Computed values

* triclinic NbSI2 (P1, triclinic): r2SCAN+D4 shear modulus 15 GPa, Young's modulus 36 GPa
* GeSi2As3 (P63/mcm): r2SCAN+rVV10 shear modulus 27 GPa, Young's modulus 65 GPa
* sillimanite (Al2SiO5) (Pnma, orthorhombic): r2SCAN meta-GGA shear modulus 94 GPa, Young's modulus 239 GPa [measured: shear modulus 92.9 GPa (sillimanite), Young's modulus 235.9 GPa (sillimanite)]
* rhombohedral ZnMnTi2O6 (R3, rhombohedral): r2SCAN+U shear modulus 79 GPa, Young's modulus 207 GPa
* orthorhombic Be4Ge3O10 (Pmn2_1, orthorhombic): r2SCAN meta-GGA shear modulus 148 GPa, Young's modulus 366 GPa
* trigonal MgNiRhAl5 (P31m, trigonal): r2SCAN meta-GGA shear modulus 62 GPa, Young's modulus 159 GPa
* tetragonal KTiAs (P4/nmm, tetragonal): r2SCAN+rVV10 shear modulus 19 GPa, Young's modulus 48 GPa
* SrGaO3 (Pm-3m): r2SCAN meta-GGA shear modulus 32 GPa, Young's modulus 91 GPa